First-principles data

## NaHfI5 (P-1)
r2SCAN results
formation energy per atom: -1.2 eV atom⁻¹

## TbAgO2 (R-3m)
r2SCAN results
formation energy per atom: -2.5 eV atom⁻¹

## NaAcO2 (R-3m)
r2SCAN results
formation energy per atom: -2.8 eV atom⁻¹

## MgNiI2 (P3m1)
r2SCAN+rVV10 results
formation energy per atom: -0.5 eV atom⁻¹